First-principles data

Task: estimate the DFT (r2SCAN) result for Li₄Mg₉Ta₂O₁₆ in #166.
Answer: magnetic moment 0.00 Bohr magnetons per atom

Q: What does r²SCANh give for Hf₅Zr₁₅O₃₇S in #1?
A: The magnetic moment is 0.00 Bohr magnetons per atom.

Task: estimate the DFT (r2SCAN) result for Sr₂BN₂Br in #166.
Answer: magnetic moment 0.00 Bohr magnetons per atom

Q: What does r²SCAN+rVV10 give for Cs₂CuNbTe₄ in #70?
A: The magnetic moment is 0.00 Bohr magnetons per atom.

Task: estimate the DFT (r2SCAN) result for ZrGaAl in #65.
Answer: magnetic moment 0.00 Bohr magnetons per atom

Q: What does DFT (r2SCAN) give for CsScO₂ in #122?
A: The magnetic moment is 0.00 Bohr magnetons per atom.

Task: estimate the r²SCAN+rVV10 result for K2HfO3 in Immm.
Answer: magnetic moment 0.00 Bohr magnetons per atom

Q: What does r²SCAN+rVV10 give for ZrTaRu₂ in #225 (remark: the magnetic order is undecided)?
A: The magnetic moment is 0.07 Bohr magnetons per atom.